Calculated properties

diamond cubic Si [Fd-3m], interstitial Ir, charge 0, spin 1/2, about Cs symmetry, nucleus: Ir with 6 Si at 2.33 to 2.44 Å, part of the defect, 2.33 Å from the atom with the most spin | DD-PBE0 on HSE06 geometries (remark: transition-metal guests' couplings missed their lab check; much of the isotropic part may be the PAW potential's error; the PAW potential made test molecules' isotropic parts too large; the orbital term is left out, and may be large; the isotropic part lacks core polarization) | isotropic ¹⁹³Ir hyperfine coupling a -29.6 MHz
low quartz (silicon(IV) oxide), point defect Ir_Si, charge 0, spin 3/2, about C1 symmetry, nucleus: Ir with 4 O at 1.84 to 1.86 Å, part of the defect and with the most spin | DD-PBE0 on HSE06 geometries (remark: transition-metal guests' couplings missed their lab check; much of the isotropic part may be the PAW potential's error; the PAW potential made test molecules' isotropic parts too large; the orbital term is left out, and may be large; the isotropic part lacks core polarization) | isotropic ¹⁹³Ir hyperfine coupling a -116 MHz